r2SCAN meta-GGA gives zinc-blende BeS (F$\bar{4}$3m) (remark: doubtful: the result may have an error that comes from the set-up or the analysis) an average electron effective mass of 0.36 mₑ.
GGA-PBE predicts that delafossite LuAgO2 (R-3m) has an average electron effective mass of 0.47 mₑ.
r²SCAN+D3(BJ) gives ordered Mg$_{0.4}$Zn$_{0.6}$O (Imm2) (-2.25% biaxial strain parallel to (001), zero out-of-plane strain) an average electron effective mass of 0.29 mₑ.
WC predicts that Al$_3$PAs$_2$ (Cm) (remark: doubtful) has an average electron effective mass of 0.31 mₑ.
GGA-PBE predicts that Ba$_2$ZrTiO$_6$ (Pmm2) (+0.5% isotropic strain within the (010) plane) has an average electron effective mass of 0.76 mₑ.
r2SCAN meta-GGA predicts that Be$_2$ZnBr$_6$ (C222) has an average electron effective mass of 0.47 mₑ.
r2SCAN meta-GGA predicts that La$_2$TaSbO$_8$ (Cm) (+2% isotropic strain within the (010) plane) has an average electron effective mass of 1.38 mₑ.
revPBE predicts that orthorhombic tridymite (SiO$_2$) (C222$_1$) ([010] axis strained uniaxially by +1.5%) has an average electron effective mass of 0.56 mₑ. In the lab, SiO2 (amorphous) shows an electron mass of 0.5 m_e (film, tunnelling effective mass, thermally grown thin oxide, Fowler-Nordheim tunnelling).
GGA-PBE gives BaSr2Sn3O9 (P4/mmm) an average electron effective mass of 0.17 mₑ.
GGA-PBEsol predicts that Pb$_2$ZrTiO$_6$ (Pmm2) ([100] axis strained uniaxially by +0.75%) (remark: doubtful) has an average electron effective mass of 1.00 mₑ.
GGA-PBEsol gives a 2D sheet of MnI$_2$ (uniaxial ε = +1% along the shortest lattice translation) (remark: doubtful) an average electron effective mass of 0.96 mₑ.
GGA-PBEsol gives YGaAlN$_3$ (P3m1) an average electron effective mass of 0.20 mₑ.